Computed values

With PBEsol, we obtain for HfCo2Si2 (I4/mmm) a near-Fermi-level density of states (DOS, window half-width ≈ 0.2 eV) of 0.503 states/eV per atom, a Drude ħω_p (rms average over x, y and z) of 4.492 eV, a basal-plane Drude plasma energy ħω_p of 3.745 eV, a Drude ħω_p (c-axis component) of 5.699 eV, a direction-averaged ρλ of 12.14 10⁻¹⁶ Ω m² and a product of resistivity and electron mean free path in the ab plane of 16.13 10⁻¹⁶ Ω m². With LAK, we obtain for orthorhombic ordered Sn0.5Ge0.5 (Pmma) (at 2 GPa) a near-Fermi-level density of states (DOS, window half-width ≈ 0.2 eV) of 0.035 states/eV per atom. Calculations on tetragonal GaZn2Nb (P4/mmm) with PBEsol yield a near-Fermi-level density of states (DOS, window half-width ≈ 0.2 eV) of 0.214 states/eV per atom, a ⟨vF⟩ of 7.479 10⁵ m/s, a G_VRH of 88.79 GPa, an E_Hill of 220.6 GPa, a stiffness matrix element C11 of 251.1 GPa and a stiffness matrix element C12 of 95.57 GPa. Calculations on trigonal Zn2Co2Ge (P-3m1) (-2.4% uniaxial strain along [11-20]) with LDA yield a near-Fermi-level density of states (DOS, window half-width ≈ 0.2 eV) of 0.608 states/eV per atom, an energy relative to the unstrained structure of 4.271 meV atom⁻¹ and an applied uniaxial stress (σ > 0 for tension) of -4.213 GPa. Calculations on SrPt3O6 (Cmmm) with PBEsol yield a near-Fermi-level density of states (DOS, window half-width ≈ 0.2 eV) of 0.178 states/eV per atom, a G_VRH of 58.32 GPa, an E_Hill of 159.3 GPa, a Hill-averaged Poisson ratio of 0.366, a longitudinal wave velocity of the polycrystalline aggregate of 5.151 km s⁻¹ and a polycrystalline shear wave velocity of 2.369 km s⁻¹. With mBEEF, we obtain for Hf2InN (P63/mmc) a near-Fermi-level density of states (DOS, window half-width ≈ 0.2 eV) of 0.347 states/eV per atom. With HSE06, we obtain for tetragonal ZnMgCa (I4mm) (remark: doubtful: it relaxed to a cell whose proportions differ from the given one's by over 8%) a near-Fermi-level density of states (DOS, window half-width ≈ 0.2 eV) of 0.342 states/eV per atom and a ⟨vF⟩ of 9.148 10⁵ m/s. Calculations on NbVN (P31m) with WC yield a near-Fermi-level density of states (DOS, window half-width ≈ 0.2 eV) of 0.463 states/eV per atom.